Calculated properties

1. Ga2PSb (No. 5): PBE V/N 25.2 A^3/atom
2. zinc sulfide (ZnS) (No. 160), (11-20) surface, 9.6 Å thick film: PBE calculated band gap 2.44 eV; vs observed: bulk ZnS (β, F-43m): band gap 3.6 eV (0 K)
3. TiCo6Ge6 (P6/mmm): PBEsol mean density of states in a window of roughly ±0.4 eV centred on EF 0.751 states/eV per atom
4. CoAgCu2Al6 (P3m1), neutral Co-on-Cu antisite (next to 8 Al and 3 Co), 30-atom cell, from the pure elements: TPSS (remark: doubtful: it includes the strain energy of another functional's geometry) formation enthalpy -0.82 eV